First-principles data

| formula | space group | case | theory | remark | result | experiment |
|---|---|---|---|---|---|---|
| MoVS4 | P-6m2 | P substituting for S (next to 3 Mo), 1 in 16 | LDA | doubtful: it includes the strain energy of another functional's geometry | substitution energy 2.05 eV | - |
| alpha-Fe | - | (001)-oriented surface, 9.8 Å thick | PBE | doubtful: it includes the strain energy of another functional's geometry | surface energy 2.63 J/m2 | Fe (bcc, Im-3m): mean surface energy 2.1 J/m² |
| zinc-blende InP | F-43m | (110) surface, 12.6 Å film | HSE06@PBE | - | electron affinity 4.01 eV | electron affinity 4.38 eV (single crystal, (110) face, photoelectric threshold minus gap) |
| B1 ZrN | - | (001)-oriented surface, 11.5 Å thick | SevenNet-0 (machine-learned potential) | - | surface energy 1.15 J/m2 | - |
| ordered InP0.5Sb0.5 | R3m | Te_Sb, on 1 of 7 sublattice sites | PBE | doubtful | density of states within about 0.4 eV of the Fermi level 0.109 states/eV per atom | - |
| ordered Sr0.5Ca0.5Cd | Fm-3m | - | MACE-MPA-0 (machine-learned potential) | - | volume 31.4 Å³/atom | - |
| AgIrSi2 | Pmn2_1 | - | PET-OMAD-S (machine-learned potential) | without LO-TO splitting | highest zone-center phonon frequency 391 cm-1 | - |
| ScN | I4/mmm | V_Sc^{0}, biaxially strained by -3% in the (001) plane, cell of 32 atoms | PBE | - | mean outward shift of the defect site's first shell of neighbours 0.111 Å; largest shift of a host atom 0.156 Å | - |
| L12 Co3W | - | (111)-oriented surface, 4.1 Å thick | PBE | - | work function 5.03 eV | - |
| FeTaSb | I-4m2 | V_Ta^{0}, biaxially strained by -0.5% in the (001) plane (ordered-cell indices), supercell of 24 atoms, chemical potentials of the pure elements | MACE-MPA-0 (machine-learned potential) | - | formation energy 1.67 eV | - |
| RbGaF4 | I-4m2 | (100) surface, 11.1 Å film | LDA | - | ionization energy 8.74 eV | - |
| wurtzite AlAs | - | (10-10)-oriented surface, 3.5 Å thick | LDA | - | computed band gap 2.27 eV | bulk AlAs (F-43m): band gap 2.16 eV (approximate) |